DFT results

| compound | space group | system | functional | remark | result |
|---|---|---|---|---|---|
| non-crystalline In–Ga–Zn oxide with [In]:[Ga]:[Zn] = 5:1:6 | - | Ga atom (neighbours O at 1.80, 1.85, 1.91 and 1.93 Å; nearest metal In at 3.02 Å; 1.91 Å from the defect) at an O vacancy (charge +1; the missing O was bonded to 1 In, 1 Ga and 2 Zn; nearest metals Ga at 1.9 Å, In at 2.0 Å, Zn at 2.0 Å, Zn at 2.8 Å and Zn at 2.9 Å) | HSE06 on r²SCAN geometries | a learned potential made the glass; it may ionize in a larger cell; this form is never the stable one in HSE06 | net s spin on the atom (in its PAW sphere) 0.007 electrons; net p spin on the atom (in its PAW sphere) 0.016 electrons; net d spin on the atom (in its PAW sphere) 0.010 electrons |
| the gas-phase reaction HfCp2Cl2 + Si(OH)(NH2)3 → Hf(OSi(NH2)3)Cp2Cl + HCl | - | second reactant: a molecular model of a silanol on nitride; surface modeled: silicon nitride | ωB97M-V//ωB97X-D3(BJ) | not checked against measurements | reaction enthalpy at 298 K 5.6 kJ/mol; Gibbs energy of reaction at 100 °C and 1 bar 23.1 kJ/mol; Gibbs energy of reaction at 200 °C and 1 bar 28.7 kJ/mol; Gibbs energy of reaction at 300 °C and 1 bar 34.5 kJ/mol; Gibbs energy of reaction at 400 °C and 1 bar 40.3 kJ/mol |
| an isolated pair of neutral Rh and I atoms | - | lowest electronic state found, head-on collision, by centre-of-mass energy | scalar-relativistic MP2 | not checked against measurements | distance of closest approach (at 1 eV) 1.907 Å; distance of closest approach (at 3 eV) 1.829 Å; distance of closest approach (at 10 eV) 1.672 Å; distance of closest approach (at 30 eV) 1.474 Å; distance of closest approach (at 100 eV) 1.221 Å |
| HF<sub>2</sub>⁻ attack on a SiH<sub>2</sub>(OH)-Ge(GeH<sub>3</sub>)<sub>3</sub> cluster representing SiGe with Si–Ge bond rupture in aqueous medium | - | 3 extra explicit H2O, [etchant] = 1 M, associative pathway | r²SCAN-D4/SMD//B3LYP-D4 | this method missed its lab check; in ωB97M-V/SMD it lies below a neighboring minimum, so is no barrier from that side; the vibrations don't confirm a saddle | Gibbs energy of the second transition state relative to the separated reactants (Si-Ge breaks, 25 °C) 28.2 kJ/mol |
| W(110) whose terrace holds 3.5 F atoms per nm² | - | etch step *WOF3 + *F → WOF4(g) (the W is an adatom, and takes F from the terrace), 1.13 nm² supercell | rev-vdW-DF2//r²SCAN+rVV10 | not checked against measurements; a higher saddle may lie on the way | activation barrier 0.97 eV; reverse barrier (from an intermediate) 0.21 eV; overall barrier (largest rise from any state to a later one, desorption included) 3.72 eV |
| CH<sub>3</sub>CHCH* → CH<sub>2</sub>CHCH* + H* on Cu(111) | - | - | optB88-vdW//rev-vdW-DF2 | not checked against measurements | reaction energy (each species adsorbed separately) 0.57 eV |
| Al_ad on free-standing ML GaS | - | - | HSE06 | such sites, shapes and spins missed their lab check | net spin moment (charge -1) 0.0 μB; distance from the Al atom to its nearest neighbour, S (charge -1) 2.48 Å; height of the Al atom above the sheet's outer atomic plane (charge -1) 1.98 Å; Bader charge of the Al atom (charge -1) 0.85 e |
| gaseous ZrH2F2 | - | name: difluorodihydridozirconium | binary-encounter-Bethe (BEB) theory on Hartree-Fock orbitals with an ωB97M-V threshold | not checked against measurements; Hartree-Fock's electronic state may differ from DFT's | total electron-impact ionization cross section at 100 eV 6.42 Å²; total electron-impact ionization cross section at 200 eV 5.53 Å²; total electron-impact ionization cross section at 500 eV 3.50 Å²; total electron-impact ionization cross section at 1000 eV 2.19 Å² |
| tetragonal perovskite PbTiO<sub>3</sub> | - | nickel substitutional on lead | r²SCAN with HSE06 band edges + a polaron self-interaction correction | such peaks were too low in GaN; this method missed its lab check on levels | emission peak if radiative (electron capture at charge +1) 1.36 eV |
| non-crystalline In–Ga–Zn oxide with [In]:[Ga]:[Zn] = 10:1:1 | - | O atom (neighbours In at 2.03 Å (which has 6 O), In at 2.04 Å (6 O), In at 2.05 Å (6 O); 3.25 Å from the defect) at interstitial H (charge -1; as H on metal; nearest metals In at 1.8 Å, In at 2.1 Å, Ga at 2.9 Å, In at 3.6 Å and In at 3.7 Å) | r²SCAN | such values missed their lab check; a learned potential made the glass; usually not the lowest form at this charge | quadrupole coupling C_Q of ¹⁷O 3.76 MHz; field-gradient asymmetry η 0.76 |
| Al<sub>3</sub>Sc | Pm-3m | lanthanum diffusion by exchange with a vacancy, on the Al sublattice, in a pair with one Al vacancy | r²SCAN | not checked against measurements | solute-vacancy binding energy (positive if they attract) 1.57 eV |
| amorphous In-Ga-O with In:Ga = 3:1 | - | O atom (bonded to 3 In and 1 Ga; to 2 In and 1 Ga without the defect; 3.99 Å from the defect) at interstitial H (charge -1; as H on metal; nearest metals In at 1.8 Å, In at 1.9 Å, Ga at 2.8 Å, Ga at 3.2 Å and In at 3.5 Å) | r²SCAN | not checked against measurements; a learned potential made the glass; usually not the lowest form at this charge; without the cell's charged background, about 0.2 eV higher per unit of positive charge; with the core hole its sign may differ | initial-state O 1s binding-energy shift (relative to its element's mean in the defect-free film) -0.36 eV; initial-state O 1s binding-energy shift (relative to the same atom without the defect) 0.02 eV |